DFT results

formula  space group  functional  result
C₁₄H₁₄IN₃O₂  P1̄, triclinic  r2SCAN+rVV10  mean net atomic charge of H from Bader analysis 0.04 e
C₇H₈AuBrN₂  P1̄, triclinic  r2SCAN+rVV10  mean net atomic charge of H from Bader analysis 0.09 e
CeCrOSe₂  C2/m, monoclinic  r²SCAN  mean net atomic charge of Ce from Bader analysis 2.00 e; mean net atomic charge of Cr from Bader analysis 1.33 e; mean net atomic charge of O from Bader analysis -1.31 e; mean net atomic charge of Se from Bader analysis -1.01 e
intermetallic Ti₅CrMn₄  P4/mmm, tetragonal  r²SCAN  mean net atomic charge of Ti from Bader analysis 1.10 e; mean net atomic charge of Cr from Bader analysis -0.73 e; mean net atomic charge of Mn from Bader analysis -1.19 e
intermetallic NiPd₆Cu  C2/m, monoclinic  r²SCAN  mean net atomic charge of Ni from Bader analysis 0.42 e; mean net atomic charge of Pd from Bader analysis -0.12 e; mean net atomic charge of Cu from Bader analysis 0.29 e
bismuth tungsten oxide (BiW₄O₁₂)  Fmmm, orthorhombic  r2SCAN+U  mean net atomic charge of Bi from Bader analysis 2.04 e; mean net atomic charge of W from Bader analysis 3.02 e; mean net atomic charge of O from Bader analysis -1.18 e
iron cobalt silicide (FeCoSi)  P3̄m1, trigonal  r²SCAN  mean net atomic charge of Fe from Bader analysis 0.11 e; mean net atomic charge of Co from Bader analysis -0.36 e; mean net atomic charge of Si from Bader analysis 0.26 e
intermetallic Sr₃IrAg  C2/m, monoclinic  r²SCAN  mean net atomic charge of Sr from Bader analysis 1.09 e; mean net atomic charge of Ir from Bader analysis -1.63 e; mean net atomic charge of Ag from Bader analysis -1.65 e